According to r2SCAN, Ti2V5W5Cd6 (P4mm) has a density of 10.61 g/cm3, an E$_{compound}$ − E$_{competing}$ phases of 28 meV/atom, an E$_{coh}$ per atom of 4.42 eV per atom and a density of states at the Fermi energy of 0.60 per eV per atom.

According to r2SCAN+rVV10, Ti$_2$CBi (P6$_3$/mmc) has a total magnetic moment per atom of 0.00 μB/atom.

At the r2SCAN+rVV10 level, La$_4$Ni$_3$IrAl$_4$ (Pm) shows a density of 7.13 g/cm3, an E$_{compound}$ − E$_{competing}$ phases of 26 meV/atom, an E$_{coh}$ per atom of 5.11 eV per atom and a density of states at the Fermi energy of 0.34 per eV per atom.

At the r2SCAN+U level, ZnCoVO$_4$ (Imma) shows an E$_{form}$ of -1.93 eV per atom.

At the an optimally tuned hybrid with spin-orbit coupling level, BaHf(BO$_3$)$_2$ (R$\bar{3}$c) shows a theoretical band-gap energy of 8.10 eV.

At the r2SCAN level, monoclinic ZnB6N6 (Cm) shows a theoretical band-gap energy of 0.00 eV.

According to r2SCAN, Hf$_2$Pd$_4$Pt$_9$ (I4/m) has an incompressibility of 229 GPa.

At the r2SCAN level, a neutral O vacancy in BiScO3 (C2/c) (O-rich) shows a ΔE$_f$ of 4.60 eV.

At the r2SCAN level, LiMoN$_2$ (P6$_3$/mmc) (remark: the magnetic order is undecided) shows a total magnetic moment per atom of 0.07 μB/atom.

At the optB86b-vdW level, N$_2$O (Pnma) shows an E$_{form}$ of -0.01 eV per atom.

At the the study of adsorption in BEEF-vdW (on RPBE's structures) level, the (001) surface of Nb4Si3P5 (P-42m) (slab: large) shows a standard deviation of the hydrogen adsorption energy over the BEEF-vdW ensemble of 0.06 eV.

According to r2SCAN+U, V2MoO7 (P213) has a total magnetic moment per atom of 0.20 μB/atom.

According to r2SCAN, tetragonal Ba2YCu3O6 (P4/mmm) has a total magnetic moment per atom of 0.00 μB/atom.

At the r2SCAN level, Nb$_3$Sb (211) (Pm$\bar{3}$n) shows an E$_{surf}$ of 2.06 J m⁻².

At the HSE06 level, Sr$_3$Ca(O$_2$)$_4$ (I4/mcm) shows a theoretical minimum direct band gap of 4.85 eV and a theoretical E$_g$ (with SOC) of 4.84 eV.

At the r2SCANh level, K$_2$Ni$_2$Si$_2$O$_7$ (P$\bar{3}$1m) shows a largest site-resolved magnetic moment of 1.73 Bohr magnetons, a net magnetization of 0.00 T and a min(E$_{non}$-FM) − E$_{FM}$ of -3 meV per magnetic atom.

According to r2SCAN+U, CuFe$_3$O$_6$ (R3) has an incompressibility of 211 GPa.

At the r2SCAN+rVV10 level, RbGaSe$_2$ (111) (C2/c) shows an E$_{surf}$ of 0.42 J m⁻².

According to r2SCAN+rVV10, NaIn$_3$Se$_3$ (Pnnm) has an E$_{form}$ of -0.76 eV per atom.

At the r2SCAN+rVV10 level, ThO(CO3) (P-62c) shows a volume of 11.5 A^3/atom.

At the PBEsol level, Y$_2$GeO$_4$ (C2/m) shows a total magnetic moment per atom of 0.00 μB/atom.

According to the study of a defect (r2SCAN, against HSE06's band edges), a S atom occupying a Cl lattice site (S$_{Cl}$) in Rb$_3$As$_2$Cl$_9$ (P6$_3$/mmc) has a defect formation energy E$_f$ (E$_F$ at midgap, most favorable chemical potentials) of 0.39 eV.

At the r2SCAN level, ScHf$_2$N$_2$ (Immm) shows an incompressibility of 178 GPa.

At the r2SCAN+rVV10 level, CuIrTe$_4$ (100) (P2/m) shows an E$_{vac}$ − E$_F$ of 5.05 eV.

According to r2SCAN+rVV10, ZnAl2SnSb4 (I-4) has a shear modulus of elasticity of 30 GPa and a Young modulus of 75 GPa.

At the r2SCAN+rVV10 level, SrAgSeF (P4/nmm) shows a shear modulus of elasticity of 31 GPa and a Young modulus of 79 GPa.

At the r2SCAN level, KCa4Fe2TiSbO11 (P21) shows an incompressibility of 64 GPa.

At the HSE06 level, Sc17RuTaMo2O36 (P1) shows a theoretical band-gap energy of 1.72 eV.

At the r2SCAN level, NiPd$_5$ (103) (P4/mmm) shows an E$_{surf}$ of 1.73 J m⁻².

At the r2SCAN level, NiCu4Ge (P-3m1) shows a total magnetic moment per atom of 0.00 μB/atom.

At the r2SCAN level, W$_6$B$_4$N$_{13}$ (P$\bar{6}$) shows a total magnetic moment per atom of 0.00 μB/atom.

At the r2SCAN level, Li$_5$Zn$_2$N$_3$ (R3m) shows an E$_{form}$ of -0.37 eV per atom.